1. Zn on Al's site near the interface of amorphous Al2O3 on amorphous InGaZn4O7, 5.2 Å into the amorphous Al2O3 from interface 1, at a site bonded to 4 O: hybrid DFT (HSE06) (remark: one site in one model; a metastable level; the glass itself may hold the carrier; this method missed its lab check; includes rebonding) vertical CTL (0 → -1) referenced to the VBM of a-InGaZn4O7 2.63 eV, structural relaxation energy after vertical charging, q = 0 to q = -1 1.74 eV, vertical CTL (-1 → 0) referenced to the VBM of a-InGaZn4O7 -0.10 eV, structural relaxation energy after vertical charging, q = -1 to q = 0 0.98 eV, configuration coordinate displacement ΔQ for the 0/-1 transition 6.1 amu^½ Å